Computed values

Task: estimate the LDA result for Hf3TiS5Se3 [Cm] (remark: doubtful: the gap is so narrow that the bands may be inverted).
Answer: mean electron effective mass 0.61 m_e

Q: What does HSE12s give for the (100) surface of CsMgBi [P4/nmm] (12.5 Å film)?
A: The theoretical smallest direct gap is 0.986 eV.

Task: estimate the HSE06 result for BaCa2RuFe2O9 [P3m1].
Answer: net magnetic moment 0.8 μB/atom

Task: estimate the r2SCAN result for cadmium substituting for aluminum (Cd_Al) (3-fold site) in PdAl3 [P2_1/m] (3.33% Cd).
Answer: density of states within about 0.4 eV of the Fermi level 0.257 states/eV per atom